First-principles data

perovskite-type KNbO₃ ((110) thin film under +2% biaxial strain, SG Cm, pseudocubic a ≤ b, monodomain at 0 K, strain held fixed) was studied in LDA (remark: the same calculation in r2SCAN+rVV10 missed its lab check; functionals give different space groups; seems to include a switch that may be irreversible; the cell is polar, so this may be a frozen ferroelectric's response; one mode may be slightly unstable; r2SCAN+rVV10 missed a lab check of how strain shifts anatase's soft mode), where its out-of-plane induced polarization at 1 MV/cm (softer sense) equals 27.62 μC/cm2 and its dielectric energy storage density under 1 MV/cm perpendicular to the film for the softer field sign equals 5.78 J/cm³.